According to RPBE//rev-vdW-DF2, CH₂NH₂* → CH₂NH* + H* on the Si-terminated tetragonal MoSi₂(112) surface (remark: not checked against measurements) has a surface reaction energy ΔE, each adsorbate in its own cell of -0.16 eV.
At the ωB97M-V//r2SCAN+rVV10 with a CCSD(T) cluster correction level, the reaction SiH2Cl* + H* → SiH2* + HCl(g) (elimination from an adsorbed fragment; the group's Cl leaves with the other site's H, and its Si atom bonds to that site) at two neighbouring rebonded atoms at a step's foot (Si-SiH2Cl and Si-H) on stepped silicon (001)-(2×1) surface, rebonded SB edge structure, all other surface sites capped by H (4.73 nm² cell) (remark: not checked against measurements) shows a ΔE‡ of 3.15 eV and a ΔE‡_rev (adsorbed products) of 1.18 eV.
According to PBEsol ΔSCF on r2SCAN+rVV10 geometries, a C atom (in C2H7N, which has no bond to the surface; bonded to 3 H and N; one of 2 alike) of reacted Sn(NMe2)4 (split into C6H18N3Sn (on Ru) and C2H7N (with H from the slab, with no bond to the surface)) on (0001) surface of ruthenium with every fcc hollow occupied by one hydrogen atom (coverage 0.99 per nm²) (remark: not checked against measurements; other products may be lower; a charge-transfer final state, so the main line may lie higher) has a work-function-corrected C 1s binding energy shift (adsorbate-free surface Φ added) from C bonded to 3 H and N in tetrakis(dimethylamido)tin(IV) vapour of -0.58 eV.
According to scalar-relativistic MP2, a two-atom system of uncharged Tc and Ba in free space (lowest electronic state found, head-on collision, by centre-of-mass energy) (remark: not checked against measurements; less sure, as one determinant describes the pair poorly; far from CCSD(T), as second order isn't enough) has an apsis of the collision at 1 eV of 1.900 Å and an apsis of the collision at 3 eV of 1.816 Å.